Calculated properties

SiP2O6F2 (space group P-3), -1.5% biaxial strain in the (0001) plane | HSE06+D3 | lattice parameter a 4.678 angstrom | c 6.678 angstrom | crystal density 2.939 g/cc | average distance from each atom to its closest neighbor 1.530 angstrom | shortest bond length from Si to its first coordination sphere 1.755 angstrom | distance from silicon to the furthest atom in its first coordination sphere 1.755 angstrom
CsCl-type CoSi (space group Pm-3m), spins antiparallel between neighbouring (111) planes | DFT-r2SCAN | electronic density of states near the Fermi level (within about 0.4 eV) 0.877 states/eV per atom | largest local spin magnetic moment μ_spin 0.001 μ_B
C6H3F3 (space group C2/c), under 4.5 GPa pressure | r2SCAN+D3(BJ) (remark: doubtful) | hole effective mass (harmonic mean over directions) 3.792 m_e
Al5Cu2 (space group R-3m), -1.6% equibiaxial strain in (0001) | DFT-PBEsol | mean atomic volume 14 Å³ per atom
RuCoP2 (space group P2_1/m) | vdW-DF2 | electronic density of states near the Fermi level (within about 0.2 eV) 0.358 states/eV per atom
IrRu2Ti3 (space group I4/mmm), +2.4% equibiaxial strain in (001) | optPBE-vdW | calculated VBM–CBM gap 0.0 eV
CaCuAs (space group P-6m2) | DFT-r2SCAN | mean atomic volume 20 Å³ per atom
IrSr2O4 (space group P4/mmm) | DFT (LDA) | net magnetization 0.0 μ_B/atom; vs experiment: IrSr2O4 (I41/acd): saturation moment per atom 0.02 μB (weak ferromagnetic net moment from canted spins)
C14H8N2 (space group P2_1) | r2SCAN+D3(BJ) (remark: doubtful: this method may have relaxed the cell to another structure than the given one) | calculated lowest direct band-gap energy E_dir 2.864 eV
PtCo2W (space group P4/mmm) | AM05 | calculated VBM–CBM gap 0.0 eV
Mo2WVSe8 (space group Imm2) | TM | calculated VBM–CBM gap 0.0 eV
TiZr2HfN4 (space group Pmm2) | DFT-HSE06 | calculated VBM–CBM gap 0.0 eV
AlIrZr (space group P-62m) | DFT-HSE06 (remark: doubtful: it includes the strain energy of another functional's geometry) | heat of formation -1.1 eV atom⁻¹
MgSr4Se5 (space group I4/mmm) | MACE-MPA-0 (machine-learned potential) | minimum optical phonon frequency ω_min at the Γ point (imaginary modes negative) -129.1 cm⁻¹
Fe2NbV3 (space group P4/mmm) | DFT-PBEsol | heat of formation -0.1 eV atom⁻¹
CsIF (space group I4/mmm) | DFT-r2SCAN | CBM effective mass 1.07 m_e